Computed values

* C dangling bond (backed by three Si, a C adatom over a second-layer C) near the interface of nitrided SiO2 on the polar faces of 4H-SiC, 0.5 Å into the amorphous SiO2 from interface 1, the Si face, (0001), of 4H-SiC against nitrided SiO2, total charge +1, reaction: C-H + H on an anion → bare C + H2: HISS + transition-state theory with a kT/h prefactor (remark: one path at one site in one model; the bonds that change differ from those named; an end point may not be fully relaxed; more than one step, with one saddle converged; the same calculation in HSE06 missed its lab check) log10(k_rev/s⁻¹) with zero-point energy correction at 125 °C -0.6, log10(k_rev/s⁻¹) with zero-point energy correction at 400 °C 5.2